Computed values

HSE06-D3(BJ)//r²SCAN+rVV10 gives the reaction Hf(TMEDA)* + 4 F* → Hf vacancy + HfF4(TMEDA)(g) (TMEDA = tetramethylethylenediamine) at a top Hf atom (originally bonded to 6 F) on amorphous HfF4 (1.39 nm² cell) (remark: not checked against measurements; one site of one small amorphous model) a desorption energy of the etch product of 2.93 eV.
RPBE//r²SCAN+rVV10 predicts that the reaction InBr2* + F* → In vacancy + InFBr2(g) at a top In atom (originally bonded to 6 F) on InF3(01-12) surface (1.17 nm² cell) (remark: not checked against measurements; a state may be metastable) has a desorption energy of the etch product of 1.97 eV.
ωB97M-V//r²SCAN+rVV10 predicts that the reaction GaCl3(NH3)* + 3 H* (on O) → Ga vacancy holding 3 H + GaCl3(NH3)(g) at a top Ga atom (originally bonded to 3 O) on clean (010) facet of β-Ga2O3 (1.37 nm² cell) (remark: not checked against measurements; a state may be metastable; the surface is metastable, as it has a lower form) has a desorption energy of the etch product of 3.08 eV.
rev-vdW-DF2//r²SCAN+rVV10 gives the reaction Al(NMe2)2* + F* → Al vacancy + AlF(NMe2)2(g) at a top Al atom (originally bonded to 2 O and 2 F) on amorphous Al2O3 (7.2 F nm⁻²) (1.11 nm² cell) (remark: not checked against measurements; a state may be metastable; one patch of a glass that a learned potential made; the surface is metastable, as it has a lower form) a desorption energy of the etch product of 2.68 eV.